Calculated properties

Compound; Space group; Case; Functional; Remark; Mean electron effective mass [m_e]
RbCsCl₂; P4/mmm; -; GGA-PBE; -; 0.39
Zn₂CdMgO₄; P3m1; -1% (11-20) biaxial strain; GGA-PBEsol; -; 0.16
zinc metasilicate; R32; uniaxially strained by +4.5% along [11-20]; DFT-LDA; -; 0.32
Al₄ScYN₆; Cm; +1.5% (001) biaxial strain; GGA-PBE; -; 0.42
NbTaLi₂O₆; R-3; uniaxially strained by -1% along [11-20]; revPBE; doubtful; 0.62
ZrHfS₄; P-3m1; uniaxially strained by -2.4% along [1-100]; DFT-LDA; -; 0.46
spinel cadmium aluminum oxide; -; uniaxially strained by -1.6% along [001]; GLLB-SC; -; 0.37
MgIn2SiO6; P-6m2; -; DFT-LDA; -; 0.19
TeSe₅; C2; -; PBE+D3(BJ); doubtful: the gap is so narrow that the bands may be inverted; 0.07
WMoTe4; P-3m1; +1.6% biaxial strain in the (0001) plane, other dimensions held; DFT-LDA; doubtful; 0.80
TaNbO5; Cmcm; -; r2SCAN meta-GGA; -; 0.43
paraelectric lithium metaniobate; -; -; mBJ; -; 0.71